Computed values

Compound, System, Functional, ⁶⁷Zn electric quadrupole coupling e²qQ/h [MHz], Voronoi atomic spin population ρ [electrons]
zinc monoxide, "Ag_{Zn}, charge 0, spin 1/2, about C3v symmetry, nucleus: Zn with 4 O at 1.94 to 1.98 Å, 3.3 Å from the atom with the most spin, mean of 6 alike", r2SCAN on HSE06 geometries, -5.52, 0.000